DFT results

InZnHf4C2 in P-6m2, Zn_Hf^0 (site 1 of 2), cell size N_atoms = 32
functional: HSE06
density of states N(E) averaged over approximately EF ± 0.4 eV: 0.365 states/eV per atom

GaBNP, In_Ga in a sheet, on 1 of 8 sublattice sites
functional: r2SCAN
calculated largest spacing between adjacent energy levels near the Fermi level: 1.643 eV
calculated ε(lowest unoccupied) − ε(highest occupied): 1.643 eV

TiCaF6 in Fm-3m, Cl_F, on 1 of 24 sublattice sites
functional: r2SCAN
substitutional energy: 2.6 eV

Tl2SeI4 in I4/mmm, O_i^0, 28-atom supercell, referenced to the pure elements
functional: SevenNet-0 (machine-learned potential)
defect formation energy: -1.1 eV

ZrInSb2 in Amm2
functional: r2SCAN
length of lattice vector a: 4.325 angstrom
b: 4.032 angstrom
cell length c: 11.52 angstrom

ScBiO3 in P21/c, (001) surface, 3.8 Å film
functional: r2SCAN
E_vac − E_VBM: 6.2 eV

MnSr2Si2O7 in P-42_1m, Sr_Mn^0, cell size N_atoms = 48
functional: HSE06
average outward relaxation of the first-neighbor shell around the defect: 0.268 angstrom
displacement d_max of the most displaced host atom: 0.304 angstrom

GdSi in Pnma, (010) surface, film thickness 3.8 Å
functional: PBEsol
surface energy σ: 1.3 J/m²

gersdorffite (NiAsS) in P2_13, V_Ni^0, cell size N_atoms = 24
functional: PBEsol+DMFT
largest long-lived d-shell local moment in the paramagnetic state: 0.161 μ_B
largest equal-time local magnetic moment of any d shell: 1.057 μ_B

Mo3TiGe7Si in Pm, Ti_Mo^0 (site 3 of 3), 24-atom supercell, referenced to the pure elements
functional: SevenNet-l3i5 (machine-learned potential)
defect formation energy: -0.8 eV

HfSb2 in P4/nmm
functional: HSE12s+SOC
calculated band gap: 0.0 eV

Cu16AgLi in C2/m
functional: PBEsol
density of states N(E) averaged over approximately EF ± 0.4 eV: 0.299 states/eV per atom
Voigt–Reuss–Hill shear modulus: 52.04 GPa
Young's modulus (Voigt–Reuss–Hill average): 139.8 GPa
max. Γ phonon freq. (computed cell): 425.0 cm⁻¹
LiCu8–AgCu8 mixing energy (I4/mmm endmembers as reference): 2.090 meV per atom
Voigt-Reuss-Hill Poisson ratio ν_VRH: 0.344

eulytine (Bi4Si3O12), Re_Bi, on 1 of 8 sublattice sites
functional: r2SCAN+SOC
total magnetization of the cell: 1.953 μ_B
largest atomic spin magnetic moment: 1.729 μ_B
largest magnitude of the atomic orbital moment μL: 0.144 μ_B

PtMo5Nb6 in C2/m, Mo_Nb^0 (next to 7 Mo, 6 Nb and 1 Pt), cell size N_atoms = 24
functional: r2SCAN
average outward relaxation of the first-neighbor shell around the defect: -0.015 angstrom
displacement d_max of the most displaced host atom: 0.025 angstrom

Sn3Zn6Sr2 in P31m, Sr_Sn^0, cell size N_atoms = 33
functional: rMS-RPBEl
density of states N(E) averaged over approximately EF ± 0.4 eV: 0.275 states/eV per atom

FePt3Ni4 in Immm, (010) surface, 7.5 Å film
functional: HSE06
density of states N(E) averaged over approximately EF ± 0.2 eV: 0.268 states/eV per atom
electron spin polarization in an energy window around EF: -16.07 %
largest atomic spin magnetic moment: 3.687 μ_B

ScCuOS in R-3m, Cl substituting for O, 1 in 8
functional: r2SCAN
length of lattice vector a: 3.688 angstrom
cell length c: 28.89 angstrom
average distance from the dopant site to its 4 nearest neighbors: 2.503 angstrom
lattice volume change on a per-atom basis: 4.253 %

Al6Cu2RuW in Amm2
functional: HSE06
remark: doubtful: it includes the strain energy of another functional's geometry
ΔHf: -0.2 eV/atom

Sn4TaS5Se5 in Cm
functional: r2SCAN+rVV10
ΔHf: -0.6 eV/atom

Sn4Au3, (100) thin film, ~8 Å thick, indexed on the ordered crystal's axes, outermost Sn replaced by Bi
functional: HSE06
calculated band gap: 0.0 eV

Al3Pt2Sr2 in C2/m
functional: r2SCAN+SOC
density of states N(E) averaged over approximately EF ± 0.4 eV: 0.391 states/eV per atom

Rb2TeBrCl3I2 in Cm
functional: PBEsol
ΔHf: -1.2 eV/atom

IrSr4O6 in R-3c, Cd_Ir, on 1 of 4 sublattice sites
functional: r2SCAN
total magnetization of the cell: 5 μ_B
largest atomic spin magnetic moment: 0.839 μ_B

VPt3S2Se6, Bi substituting for S (next to 3 Pt) in a sheet, 1 in 6
functional: r2SCAN
total magnetization of the cell: 2.029 μ_B
largest atomic spin magnetic moment: 1.207 μ_B